Calculated properties

GGA-PBEsol gives strontium iron oxide (Sr2Fe3O5) [No. 71] (same cell size and shape as Sr2Cu3O5) a mean nearest-neighbour (NN) spacing of 2.056 angstrom and a mean radius of the first coordination shell around the iron site of 2.015 angstrom.
r²SCAN gives barium osmium iron oxide (BaOsFeO6) [No. 162] (remark: doubtful: two programs disagree under PBEsol) a mean nearest-neighbour (NN) spacing of 1.984 angstrom.